Calculated properties

Crystal	System	Functional	Remark	Result
dissociation of adsorbed SiI4 into SiI3* and I* on Si-terminated t-MoSi2(112) (tetragonal)	-	rev-vdW-DF2	the saddle is mainly another motion than the bond's breaking	I-Si distance in the transition state (breaking bond) 3.12 Å; magnitude of the transition state's imaginary frequency (rigid slab) 33 cm-1; net Bader charge on the adsorbate in the transition state -0.81 e; zero-point correction to the forward barrier 0.00 eV
vacancy-compensated Mg-doped Pca2₁ HfO2, Mg on 3.12% of cation sites and vacancies on 1.56% of O sites	(001) thin film, -2% epitaxial strain, one Hf31MgO63 SQS supercell, lowest unconstrained path found for ferroelectric switching of 32 f.u.	HSE06 on r2SCAN+rVV10 geometries	not checked against measurements; the path passes a structure below both polar states	switching barrier 32.2 meV per formula unit
bare Mo(110) surface	reaction Si(nPr)(OMe)3 → SiC5H13O2* + CH2O* + H* (in which further bonds part too; Si(nPr)(OMe)3 = trimethoxy(propyl)silane), lateral cell area: 1.12 nm²	optB88-vdW//r2SCAN+rVV10	r2SCAN+rVV10 missed its lab check on barriers	transition-state energy (relative to the separated reactants) -1.31 eV; largest barrier from a minimum on the path itself 0.62 eV
Si(OEt)4 adsorbed on Ru(0001), with a quarter layer of O in hcp hollows (2×2)	adsorbed without dissociation, 0.99/nm²	r2SCAN+rVV10	not checked against measurements	adsorption energy (negative if bound) -1.61 eV
hexagonal GaN	Sb-on-Ga substitution (SbGa), charge state +2	hybrid DFT (HSE06)	-	distance from Sb to N (the 3 nearest N) 1.98 Å; stretching force constant between Sb and N (the 3 nearest N) 16.5 eV/Å²; distance from Sb to N (the 4th nearest N) 1.99 Å; stretching force constant between Sb and N (the 4th nearest N) 15.4 eV/Å²
the gas-phase reaction Hdmpd → dmpd + H	Hdmpd: 2,4-dimethyl-1,3-pentadiene, dmpd: 2,4-dimethylpentadienyl	rev-vdW-DF2//PBE0-D3(BJ)	not checked against measurements	reaction enthalpy at 298 K 338.7 kJ/mol
HCHO(ads) → CH2(ads) + O(ads) on CoSi2(111) (Si termination, Si precoverage 16.1 nm⁻²)	simulation cell of 1.12 nm² in the surface plane	r2SCAN+rVV10//rev-vdW-DF2	not checked against measurements	reaction energy (each species adsorbed separately) 0.24 eV
amorphous 2:3:1 indium-gallium-zinc oxide	O atom (bonded to 1 In and 3 Ga; 2.61 Å from the defect) at an O vacancy holding one H (charge -1; as H on metal; the missing O was bonded to 1 In and 2 Ga; nearest metals Ga at 1.8 Å, Ga at 1.8 Å, In at 2.1 Å, Ga at 3.6 Å and Ga at 3.6 Å)	LAK on r2SCAN geometries	such values missed their lab check; a learned potential made the glass; it may ionize in a larger cell; metals trap two of the electrons, and in HSE06 such forms are almost never as stable as charge +1	quadrupole coupling C_Q of ¹⁷O 1.68 MHz
OH-terminated anatase TiO2(001) (4.7 terminal OH nm⁻²)	surface O atom (bonded to 2 Ti, and to Hf of the adsorbate; 0.9 Å below the adsorbate-free surface's top heavy atom) beside reacted Hf(NMe2)4 (turned into C8H25HfN4 (with H from the slab, on O and Ti)), adsorbed at a surface density of 0.78 × 10¹⁴ per cm²	HSE06 ΔSCF on r2SCAN+rVV10 geometries	its lab check passed, but had no case like this; the real surface's full reconstruction is left out; other products may be lower	core-level O 1s binding energy (from the vacuum level of the adsorbate-free surface, calibrated to one measured line) 536.33 eV; core-level O 1s binding-energy shift (relative to the substrate's own line) 0.57 eV
surface-hydroxylated (0001) α-Al2O3 (areal density of bridging OH = 15.3 nm⁻²)	Hf atom (bonded to 4 O, and to 3 O of the surface) of intact adsorbed Hf(OMe)4, adsorbed at a surface density of 0.73 × 10¹⁴ per cm²	r2SCAN ΔSCF on r2SCAN+rVV10 geometries	its lab check passed, but had no case like this; its calibration, in a metal, may not carry over; less sure for a transition metal in a compound	core-level Hf 4f7/2 binding energy (from the vacuum level of the adsorbate-free surface, calibrated to one measured line) 20.14 eV
a-Ta2O5 slab with 4.7 surface OH per nm²	reaction O-H* + MoO2Cl2 → O-MoOCl2(OH)* at a full inhibitor layer of trimethoxy(propyl)silane (bound by Si(nPr)(OMe)3 + H* → SiC5H13O2* + CH4O; 1.6 per nm²), 1.27 nm² supercell, gas pressure 10 Pa	transition-state theory on r2SCAN+rVV10	not checked against measurements; one patch of a glass that a learned potential made; the slab has a lower form; with estimated vibrations	log10 of the prefactor of the reaction from the adsorbed state in s⁻¹ (400 °C) 12.2; log10 of the rate constant of the reaction from the adsorbed state in s⁻¹ (400 °C) 3.1
Br-passivated 2×1 Si(100) surface with each dimer atom capped by a single Br	one impact of a neutral 50 eV Ar atom, incident along the normal, aimed at a point 0.1 Å from the highest atom, which is Br, on a line that passes 0.10 Å from Br 2.1 Å above the top and 0.70 Å from Si at the top, slab at 0 K, depths below the host's highest atom, negative above it	r2SCAN molecular dynamics	one trajectory, not a mean	distance from the projectile to its nearest atom (at 0.8 fs) 3.88 Å; distance from the projectile to its nearest atom (at 5 fs) 3.23 Å; distance from the projectile to its nearest atom (at 9.2 fs) 2.58 Å; distance from the projectile to its nearest atom (at 13.5 fs) 1.94 Å; distance from the projectile to its nearest atom (at 19.5 fs) 1.35 Å; distance from the projectile to its nearest atom (at 33.1 fs) 2.96 Å